According to DFT (r2SCAN), tetragonal La2ZnGa3Al4 (P-4m2, no. 115) has a La 5d PDOS at EF (states/eV/La atom) of 0.66, a La 4f PDOS at EF (states/eV/La atom) of 0.16, a Zn 3d PDOS at EF (states/eV/Zn atom) of 0.015, a Ga 4s PDOS at EF (states/eV/Ga atom) of 0.064, a Ga 4p PDOS at EF (states/eV/Ga atom) of 0.19 and an Al 3p PDOS at EF (states/eV/Al atom) of 0.22. At the DFT (r2SCAN) level, Sr2Mg3Ir2 (C2/m) shows an Im ε_inter at ħω = 0.5 eV of 61, an Im ε_inter at ħω = 0.75 eV of 50, an Im ε_inter at ħω = 1 eV of 28, an Im ε_inter at ħω = 1.25 eV of 22, an Im ε_inter at ħω = 1.5 eV of 22 and an Im ε_inter at ħω = 2 eV of 13.